Computed values

crystal	theory	spin Hall conductivity in HSE06 [ħ/e S/cm]	spin Hall conductivity in HSE06 with the spin along its own flow [ħ/e S/cm]
L12 ZrIr₃	HSE06, intrinsic part, bands filled at 300 K	-159	0